DFT results

dielectric-dependent r2SCAN hybrid on r2SCAN geometries run on Si (space group Fd3̄m), substitutional Ag on the Si site at the 90° Shockley partial dislocation, Burgers vector 1/6⟨112⟩, line along ⟨110⟩, glide plane (111), core structure: glide set, with the double-period reconstruction, one defect per 15.4 Å of line (remark: the same calculation in r2SCAN missed its lab check) finished: binding energy to the dislocation (positive = attractive) for a mid-gap Fermi level, charge state -1 at the core and 0 in the bulk = 1.34 eV
r²SCAN run on Al1 P1 (space group F4̄3m), substitutional Zn on the Al site at the Al-core 30° Shockley partial, Burgers vector 1/6⟨112⟩, line along ⟨110⟩, glide plane (111), core structure: glide set, with its core atoms paired along the line, one defect per 15.5 Å of line (remark: this method missed its lab check in Si) finished: defect–dislocation binding energy for q = 0, positive for attraction = 1.40 eV
r²SCAN run on AlN (space group P63mc), Be on Al's site at the threading edge (a-type) dislocation, Burgers vector 1/3⟨11-20⟩, line along [0001], glide plane (1-100), core structure: 4 ring, one defect per 10.0 Å of line (remark: this method missed its lab check in Si; the clean core has a lower form, which was corrected for) finished: defect–dislocation binding energy at EF = EV + 0.56 eV, positive for attraction = 2.29 eV, defect–dislocation binding energy at EF = EV + 3.09 eV, positive for attraction = 1.78 eV
dielectric-dependent r2SCAN hybrid on r2SCAN geometries run on As1 Ga1 (space group F4̄3m), F_i at the 30° Ga-core Shockley partial, Burgers vector 1/6⟨112⟩, line along ⟨110⟩, glide plane (111), core structure: glide set, with its core atoms paired along the line, one defect per 16.0 Å of line (remark: the same calculation in r2SCAN missed its lab check in Si; includes the potential of a charged line, which depends on the cell) finished: binding energy to the dislocation (positive = attractive) for a mid-gap Fermi level, charge state +1 at the core and -1 in the bulk = 1.73 eV
HSE06 on r2SCAN geometries run on C1 Si1 (space group P6₃mc), C_Si at the Si core of the Frank partial bounding an intrinsic stacking fault, 4H polytype, Burgers vector 1/4[0001], line along ⟨11-20⟩, fault plane (0001), lowest core structure found, one defect per 12.3 Å of line (remark: the same calculation in r2SCAN missed its lab check in Si) finished: defect–dislocation binding energy for q = 0, positive for attraction = 1.70 eV
r²SCAN run on InP (space group F-43m), Sb on P's site at the In core of the 30° Shockley partial, Burgers vector 1/6⟨112⟩, line along ⟨110⟩, glide plane (111), core structure: glide set, with its core atoms paired along the line, one defect per 16.7 Å of line (remark: this method missed its lab check in Si) finished: defect–dislocation binding energy for q = 0, positive for attraction = 0.33 eV